Simulation summary

| Compound | Symmetry | Theory | Remark | Formation energy from the elements [eV/atom] | experimental value |
|---|---|---|---|---|---|
| Al4P3As | Pmm2 | LDA | - | -0.57 | - |
| HfZrS2Se2 | P3m1 | PBE | doubtful: it includes the strain energy of another functional's geometry | -1.50 | - |
| Sn2Se3Te | P3m1 | optB88-vdW | doubtful: it includes the strain energy of another functional's geometry | -0.07 | - |
| rock-salt LaAs | - | vdW-DF-cx | doubtful: it includes the strain energy of another functional's geometry | -1.57 | formation enthalpy = -73 kcal/mol, or -1.58 eV/atom (NaCl structure) |